Formula & Space group & Theory & Remark & Energy of mixing from Ca3ZnN and Mg3ZnN in the Pm-3m structure [meV/atom] \\
\hline
tetragonal CaMg$_2$NZn & P4/mmm & RPA@r2SCAN & doubtful: the cell and its end members may not have kept one structure & 25.68 \\